When the reaction of H3PO4 with InCl2(H2O)–PH2 (model compound for InP) that cleaves the In–P linkage in aqueous solution (extra explicit waters: 3, etchant: 1 M, path: new group binds to the metal first) is calculated with LC-ωPBE-D3(BJ)/SMD//B3LYP-D4 (remark: this method missed its lab check; the change with temperature is unreliable; the metal has fewer neighbors than in many solids, so may react far more easily than its film; the metal may hold too few waters; ωB97M-V's barriers on metals are below measured ones), the base-10 logarithm of the per-bond Eyring rate in s⁻¹ at 80 °C and an etchant concentration of 1 mol L⁻¹ is 5.8 and the base-10 logarithm of the per-bond Eyring rate in s⁻¹ at 160 °C and an etchant concentration of 1 mol L⁻¹ is 5.1.

We ran LC-ωPBE-D3(BJ)/SMD//B3LYP-D4 on the aqueous cleavage of the Si-O bond of Si(OH)F2-OSiH3 (a cluster model of SiO2) by water (helped by acetic acid) (3 added explicit waters, c(etchant) = 1 mol/L, along the associative path) (remark: this method missed its lab check; the change with temperature is unreliable) and found that its base-10 logarithm of the per-bond Eyring rate in s⁻¹ at 80 °C and an etchant concentration of 1 mol L⁻¹ is 5.7.

When HCl-mediated Ge–O cleavage of Ge(OH)2F-OSiH3 in water (cluster model for the oxide of SiGe) (associative mechanism, 3 additional explicit waters, preformed etchant complex at 1 mol/L) is calculated with r2SCAN-D4/SMD//B3LYP-D4 (remark: this method missed its lab check; the change with temperature is unreliable), the per-bond log10 TST rate (rate in s⁻¹) for 1 M preassociated etchant at T = 80 °C is 7.0.

We ran ωB97M-V/C-PCM//B3LYP-D4 on the aqueous oxidation of the Ge-Ge bond of Ge(GeH3)2F-GeH3 (a cluster model of germanium) by peracetic acid (3 further explicit waters, etchant at 1 mol/L, one-step oxidation) (remark: this method missed its lab check; the change with temperature is unreliable; probably too high, as this functional overestimates saddles with a long O-O bond; ωB97M-V's barriers for Ge and SiGe are far above those from measured etch rates) and found that its base-10 logarithm of the per-bond Eyring rate in s⁻¹ at 80 °C and an etchant concentration of 1 mol L⁻¹ is -9.9.

When the aqueous cleavage of the Si-Si bond of SiHF-Si on an edge of a ten-atom cage cut from silicon and capped with H, as on a (100) face (a cluster model of silicon) by HF2⁻ (3 further explicit waters, etchant at 1 mol/L, associative path) is calculated with ωB97M-V/C-PCM//B3LYP-D4 (remark: this method missed its lab check; the change with temperature is unreliable; B3LYP-D4 and ωB97M-V disagree, so the saddle may be misplaced), the base-10 logarithm of the per-bond Eyring rate in s⁻¹ at 80 °C and an etchant concentration of 1 mol L⁻¹ is 1.5.

When the aqueous cleavage of the Ti-N bond of Ti(NH2)3-NHTi(NH2)3 (a cluster model of a nitrogen-rich nitride of Ti) by OH⁻ (hydrolysis reaction, 3 additional explicit waters, etchant concentration 1 mol/L) is calculated with r2SCAN-D4/SMD//B3LYP-D4 (remark: this method missed its lab check; the change with temperature is unreliable; the metal has fewer neighbors than in many solids, so may react far more easily than its film; the metal may hold too few waters; ωB97M-V's barriers on metals are below measured ones; forms with a further bridge, which can be much lower, were left out), the base-10 logarithm of the per-bond Eyring rate in s⁻¹ at 80 °C and an etchant concentration of 1 mol L⁻¹ is 8.5.

We ran r2SCAN-D4/SMD//B3LYP-D4 on the aqueous cleavage of the Ge-H bond of GeH(GeH3)F-H (a cluster model of germanium) by HF2⁻ (3 further explicit waters, etchant at 1 mol/L, direct path with no adduct) (remark: this method missed its lab check; the change with temperature is unreliable; ωB97M-V's barriers for Ge and SiGe are far above those from measured etch rates) and found that its base-10 logarithm of the per-bond Eyring rate in s⁻¹ at 80 °C and an etchant concentration of 1 mol L⁻¹ is -4.4.

When the aqueous cleavage of the In-As bond of In(OH)2(H2O)-AsH2 (a cluster model of InAs) by HBr (3 further explicit waters, etchant at 1 mol/L, its parts already together, a path on which the metal first binds the new group) is calculated with DLPNO-CCSD(T)/CBS//B3LYP-D4 plus ωB97M-V/SMD solvation (remark: this method missed its lab check; the change with temperature is unreliable; the metal has fewer neighbors than in many solids, so may react far more easily than its film; the metal may hold too few waters; ωB97M-V's barriers on metals are below measured ones), the per-bond log10 TST rate (rate in s⁻¹) for 1 M preassociated etchant at T = 80 °C is -3.4.

When the reaction of HF with Zr(OH)3–OZr(OH)3 (model compound for ZrO2) that cleaves the Zr–O linkage in aqueous solution (extra explicit waters: 3, etchant: 1 M, path: new group binds to the metal first) is calculated with ωB97M-V/C-PCM//B3LYP-D4 (remark: this method missed its lab check; the change with temperature is unreliable; the metal has fewer neighbors than in many solids, so may react far more easily than its film; the metal may hold too few waters; ωB97M-V's barriers on metals are below measured ones; forms with a further bridge, which can be much lower, were left out), the base-10 logarithm of the per-bond Eyring rate in s⁻¹ at 80 °C and an etchant concentration of 1 mol L⁻¹ is 2.8.

When the aqueous oxidation of the Si-Si bond of SiF3-SiH3 (a cluster model of silicon) by H2O2 (3 further explicit waters, etchant at 1 mol/L, multistep oxidation) is calculated with PBE0-D3(BJ)/SMD//B3LYP-D4 (remark: this method missed its lab check; the change with temperature is unreliable), the base-10 logarithm of the per-bond Eyring rate in s⁻¹ at 80 °C and an etchant concentration of 1 mol L⁻¹ is 4.2.

When the aqueous cleavage of the Ge-Ge bond of GeF3-GeH3 (a cluster model of germanium) by HF2⁻ (3 further explicit waters, etchant at 1 mol/L, associative path) is calculated with PBE0-D3(BJ)/SMD//B3LYP-D4 (remark: this method missed its lab check; the change with temperature is unreliable; B3LYP-D4 and ωB97M-V disagree, so the saddle may be misplaced; ωB97M-V's barriers for Ge and SiGe are far above those from measured etch rates), the base-10 logarithm of the per-bond Eyring rate in s⁻¹ at 80 °C and an etchant concentration of 1 mol L⁻¹ is -8.6.

We ran PBE0-D3(BJ)/SMD//B3LYP-D4 on Si-O bond breaking by H3PO4(aq) plus H3O⁺(aq) in SiO2 modeled as a Si(OH)3-OSiH3 cluster (associative mechanism, 3 additional explicit waters, preformed etchant complex at 1 mol/L) (remark: this method missed its lab check; the change with temperature is unreliable; a lower path may exist) and found that its per-bond log10 TST rate (rate in s⁻¹) for 1 M preassociated etchant at T = 80 °C is 1.3 and its per-bond log10 TST rate (rate in s⁻¹) for 1 M preassociated etchant at T = 160 °C is 1.5.

We ran ωB97M-V/C-PCM//B3LYP-D4 on Ge–Si hydrolysis (cluster: Ge(OH)3-SiH3, model for: SiGe, reagent and solvent: water) (neat H₂O, associative path, 3 added explicit H₂O) (remark: this method missed its lab check; the change with temperature is unreliable; ωB97M-V's barriers for Ge and SiGe are far above those from measured etch rates) and found that its per-bond log10 TST rate (rate in s⁻¹) in water alone at T = 80 °C is -15.5 and its per-bond log10 TST rate (rate in s⁻¹) in water alone at T = 160 °C is -11.8.

When the aqueous cleavage of the Si-N bond of Si(NH2)3-NHSi(OH)3 (a cluster model of silicon nitride) by H3PO4 (3 further explicit waters, etchant at 1 mol/L, associative path) is calculated with LC-ωPBE-D3(BJ)/SMD//B3LYP-D4 (remark: this method missed its lab check; the change with temperature is unreliable; probably overstates the barrier, as another protonated group would leave first; ωB97M-V's Si-N barriers are far below those from measured etch rates), the base-10 logarithm of the per-bond Eyring rate in s⁻¹ at 80 °C and an etchant concentration of 1 mol L⁻¹ is 5.4 and the base-10 logarithm of the per-bond Eyring rate in s⁻¹ at 160 °C and an etchant concentration of 1 mol L⁻¹ is 6.5.

We ran PBE0-D3(BJ)/SMD//B3LYP-D4 on the aqueous cleavage of the Ti-N bond of Ti(OH)3-NHTi(OH)3 (a cluster model of the oxidised surface of a nitride of Ti) by acid hydrolysis with H3O⁺ (3 further explicit waters, etchant at 1 mol/L, hydrolysis) (remark: this method missed its lab check; the change with temperature is unreliable; the metal has fewer neighbors than in many solids, so may react far more easily than its film; the metal may hold too few waters; ωB97M-V's barriers on metals are below measured ones; forms with a further bridge, which can be much lower, were left out) and found that its base-10 logarithm of the per-bond Eyring rate in s⁻¹ at 80 °C and an etchant concentration of 1 mol L⁻¹ is 9.0 and its base-10 logarithm of the per-bond Eyring rate in s⁻¹ at 160 °C and an etchant concentration of 1 mol L⁻¹ is 10.0.

We ran r2SCAN-D4/SMD//B3LYP-D4 on HF2⁻-induced splitting of Si(OH)3-OSi(OH)3 (SiO2 model cluster) at its Si–O bond under aqueous conditions (1 further explicit water, etchant at 1 mol/L, associative path) (remark: this method missed its lab check; the change with temperature is unreliable; with so few waters the separated reactants lie too high, so the etchant seems too reactive) and found that its base-10 logarithm of the per-bond Eyring rate in s⁻¹ at 80 °C and an etchant concentration of 1 mol L⁻¹ is 6.6.

We ran ωB97M-V/C-PCM//B3LYP-D4 on the reaction of Si(OH)3-OPO(OH)2 (phosphosilicate glass model cluster) with HF2⁻ in water to break the Si–O bond (3 added explicit waters, c(etchant) = 1 mol/L, along the associative path) (remark: this method missed its lab check; the change with temperature is unreliable) and found that its base-10 logarithm of the per-bond Eyring rate in s⁻¹ at 80 °C and an etchant concentration of 1 mol L⁻¹ is 7.3.

We ran ωB97M-V/C-PCM//B3LYP-D4 on Si–O bond cleavage in the low-k organosilicate cluster model Si(CH3)(OH)2–OSiH3 by OH⁻ with N(CH3)4⁺ in aqueous solution (associative mechanism, 3 additional explicit waters, preformed etchant complex at 1 mol/L) (remark: this method missed its lab check; the change with temperature is unreliable) and found that its per-bond log10 TST rate (rate in s⁻¹) for 1 M preassociated etchant at T = 80 °C is 3.8.

When the aqueous-phase reaction of HCl with Si(SiH3)F2-SiH3 (Si cluster model) that breaks the Si-Si bond (associative mechanism, 3 additional explicit waters, preformed etchant complex at 1 mol/L) is calculated with r2SCAN-D4/SMD//B3LYP-D4 (remark: this method missed its lab check; the change with temperature is unreliable), the per-bond log10 TST rate (rate in s⁻¹) for 1 M preassociated etchant at T = 80 °C is -5.6.

When the aqueous cleavage of the Si-N bond of Si(OH)2F-NHSiH3 (a cluster model of silicon nitride) by water (helped by H3PO4) (3 further explicit waters, etchant at 1 mol/L, associative path) is calculated with PBE0-D3(BJ)/SMD//B3LYP-D4 (remark: this method missed its lab check; the change with temperature is unreliable; ωB97M-V's Si-N barriers are far below those from measured etch rates), the base-10 logarithm of the per-bond Eyring rate in s⁻¹ at 80 °C and an etchant concentration of 1 mol L⁻¹ is 5.7 and the base-10 logarithm of the per-bond Eyring rate in s⁻¹ at 160 °C and an etchant concentration of 1 mol L⁻¹ is 5.0.

When the reaction of HF with Si(OH)3–OSiF3 (model compound for SiO2) that cleaves the Si–O linkage in aqueous solution (3 added explicit waters, c(etchant) = 1 mol/L, along the associative path) is calculated with r2SCAN-D4/SMD//B3LYP-D4 (remark: this method missed its lab check; the change with temperature is unreliable), the base-10 logarithm of the per-bond Eyring rate in s⁻¹ at 80 °C and an etchant concentration of 1 mol L⁻¹ is 6.0.

When the aqueous cleavage of the Si-O bond of Si(OH)3-OSi(OH)3 (a cluster model of SiO2) by water (3 further explicit waters, in pure water, associative path) is calculated with r2SCAN-D4/SMD//B3LYP-D4 (remark: this method missed its lab check; the change with temperature is unreliable), the per-bond log10 TST rate (rate in s⁻¹) in water alone at T = 80 °C is 1.4 and the per-bond log10 TST rate (rate in s⁻¹) in water alone at T = 160 °C is 1.6.

When the aqueous cleavage of the In-N bond of InCl2(H2O)-NH2 (a cluster model of InN) by HBr (3 further explicit waters, etchant at 1 mol/L, its parts already together, a path on which the metal first binds the new group) is calculated with PBE0-D3(BJ)/SMD//B3LYP-D4 (remark: this method missed its lab check; the change with temperature is unreliable; the metal has fewer neighbors than in many solids, so may react far more easily than its film; the metal may hold too few waters; ωB97M-V's barriers on metals are below measured ones), the per-bond log10 TST rate (rate in s⁻¹) for 1 M preassociated etchant at T = 80 °C is 5.4.

When the aqueous cleavage of the B-O bond of B(OH)2-OSi(OH)3 (a cluster model of borosilicate glass) by water (helped by NH4⁺) (3 added explicit waters, c(etchant) = 1 mol/L, along the associative path) is calculated with r2SCAN-D4/SMD//B3LYP-D4 (remark: this method missed its lab check; the change with temperature is unreliable), the base-10 logarithm of the per-bond Eyring rate in s⁻¹ at 80 °C and an etchant concentration of 1 mol L⁻¹ is 3.3.

We ran ωB97M-V/C-PCM//B3LYP-D4 on the aqueous cleavage of the Hf-O bond of Hf(OH)3-OTi(OH)3 (a cluster model of doped or mixed HfO2) by H3PO4 (extra explicit waters: 3, etchant: 1 M, path: new group binds to the metal first) (remark: this method missed its lab check; the change with temperature is unreliable; the metal has fewer neighbors than in many solids, so may react far more easily than its film; the metal may hold too few waters; ωB97M-V's barriers on metals are below measured ones; forms with a further bridge, which can be much lower, were left out) and found that its base-10 logarithm of the per-bond Eyring rate in s⁻¹ at 80 °C and an etchant concentration of 1 mol L⁻¹ is -4.7 and its base-10 logarithm of the per-bond Eyring rate in s⁻¹ at 160 °C and an etchant concentration of 1 mol L⁻¹ is -1.6.

When the aqueous cleavage of the Hf-N bond of Hf(OH)3-NHHf(OH)3 (a cluster model of the oxidised surface of a nitride of Hf) by OH⁻ (3 further explicit waters, etchant at 1 mol/L, hydrolysis) is calculated with LC-ωPBE-D3(BJ)/SMD//B3LYP-D4 (remark: this method missed its lab check; the change with temperature is unreliable; the metal has fewer neighbors than in many solids, so may react far more easily than its film; the metal may hold too few waters; ωB97M-V's barriers on metals are below measured ones; forms with a further bridge, which can be much lower, were left out), the base-10 logarithm of the per-bond Eyring rate in s⁻¹ at 80 °C and an etchant concentration of 1 mol L⁻¹ is 5.8.

We ran ωB97M-V/C-PCM//B3LYP-D4 on HF2⁻-induced splitting of GeF3-SiH3 (SiGe model cluster) at its Ge–Si bond under aqueous conditions (3 added explicit waters, c(etchant) = 1 mol/L, along the associative path) (remark: this method missed its lab check; the change with temperature is unreliable; ωB97M-V's barriers for Ge and SiGe are far above those from measured etch rates) and found that its base-10 logarithm of the per-bond Eyring rate in s⁻¹ at 80 °C and an etchant concentration of 1 mol L⁻¹ is -8.0.

When OH⁻-induced splitting of GeCl3-OGeH3 (GeO2 model cluster) at its Ge–O bond under aqueous conditions (3 added explicit waters, c(etchant) = 1 mol/L, along the associative path) is calculated with PBE0-D3(BJ)/SMD//B3LYP-D4 (remark: this method missed its lab check; the change with temperature is unreliable), the base-10 logarithm of the per-bond Eyring rate in s⁻¹ at 80 °C and an etchant concentration of 1 mol L⁻¹ is 3.9.

We ran DLPNO-CCSD(T)/CBS//B3LYP-D4 plus ωB97M-V/SMD solvation on Si–N bond cleavage in SiH3-NHSiH3 (H-rich nitride or polysilazane model cluster) via acidic hydrolysis with aqueous H3O⁺ (3 added explicit waters, c(etchant) = 1 mol/L, along the associative path) (remark: this method missed its lab check; the change with temperature is unreliable; rough, as its top isn't a saddle; ωB97M-V's Si-N barriers are far below those from measured etch rates) and found that its base-10 logarithm of the per-bond Eyring rate in s⁻¹ at 80 °C and an etchant concentration of 1 mol L⁻¹ is 6.3 and its base-10 logarithm of the per-bond Eyring rate in s⁻¹ at 160 °C and an etchant concentration of 1 mol L⁻¹ is 6.2.

We ran r2SCAN-D4/SMD//B3LYP-D4 on the aqueous cleavage of the Si-N bond of SiH(NH2)2-NHSiH3 (a cluster model of hydrogen-rich nitride or polysilazane) by F⁻ (3 added explicit waters, c(etchant) = 1 mol/L, along the associative path) (remark: this method missed its lab check; the change with temperature is unreliable; ωB97M-V's Si-N barriers are far below those from measured etch rates) and found that its base-10 logarithm of the per-bond Eyring rate in s⁻¹ at 80 °C and an etchant concentration of 1 mol L⁻¹ is 2.2.

We ran LC-ωPBE-D3(BJ)/SMD//B3LYP-D4 on the Si-N cleavage reaction in silicon nitride wet etching by aqueous HF2⁻ (model cluster Si(OH)3-NH2) (3 added explicit waters, c(etchant) = 1 mol/L, along the associative path) (remark: this method missed its lab check; the change with temperature is unreliable; ωB97M-V's Si-N barriers are far below those from measured etch rates) and found that its base-10 logarithm of the per-bond Eyring rate in s⁻¹ at 80 °C and an etchant concentration of 1 mol L⁻¹ is 6.0.

When HF2⁻-induced splitting of Si(OH)3-NHCH3 (SiCN model cluster) at its Si–N bond under aqueous conditions (3 added explicit waters, c(etchant) = 1 mol/L, along the associative path) is calculated with PBE0-D3(BJ)/SMD//B3LYP-D4 (remark: this method missed its lab check; the change with temperature is unreliable; ωB97M-V's Si-N barriers are far below those from measured etch rates), the base-10 logarithm of the per-bond Eyring rate in s⁻¹ at 80 °C and an etchant concentration of 1 mol L⁻¹ is 7.4.